DFT results

Task: estimate the r2SCAN+rVV10 result for Cs6Te2Se (Immm).
Answer: V/N 54.6 Å³/atom

Q: What does r²SCAN give for MnAcBaN4 (P2_1/m, monoclinic)?
A: The magnitude of e²qQ/h at the Mn site is 14.2 MHz, the highest Mn NQR frequency is 4.23 MHz, the electric field gradient V_zz at Ac is -18.8 ×10²¹ V/m² and the Ac quadrupolar asymmetry parameter η_Q is 0.90.

Task: estimate the r²SCAN result for Rb2CrAgH6 (P-3m1).
Answer: mean net atomic charge of Rb from Bader analysis 0.82 e, mean net atomic charge of Cr from Bader analysis 1.20 e, mean net atomic charge of Ag from Bader analysis 0.23 e and mean net atomic charge of H from Bader analysis -0.51 e

Task: estimate the r²SCAN result for Hf4InGe7 (I-4m2).
Answer: electric field gradient V_zz at In -7.17 ×10²¹ V/m², In quadrupolar asymmetry parameter η_Q 0.00, magnitude of e²qQ/h at the In site 134 MHz and highest In NQR frequency 22.3 MHz

Q: What does r²SCAN give for TiZrSbAs (P-3m1, trigonal)?
A: The Sb 5p orbital occupancy per atom is 3.7, the centre of gravity of the occupied Sb 5p states with respect to the Fermi energy is -3.04 eV, the As 4s orbital occupancy per atom is 1.5, the centre of gravity of the occupied As 4s states with respect to the Fermi energy is -11.96 eV, the As 4p orbital occupancy per atom is 3.8 and the centre of gravity of the occupied As 4p states with respect to the Fermi energy is -4.00 eV.

Q: What does r²SCAN give for Ga3In2Mg4 (C2/m, monoclinic)?
A: The ε″ (interband, 3 eV) is 7.5 and the ε″ (interband, 5 eV) is 1.5.

Task: estimate the r2SCAN + SOC result for CsZn4(BO3)3 (P2/c).
Answer: VB spin splitting 0.00 meV, valence-band spin-splitting coefficient α 0.00 eV Å, spin splitting of the conduction band 0.00 meV and spin-splitting strength α in the conduction band 0.00 eV Å

Q: What does r²SCAN give for TiO2 (Pbcn, orthorhombic)?
A: The B_0 is 209 GPa.
Measurements on TiO2 (rutile, P42/mnm) find a bulk modulus of 224 GPa.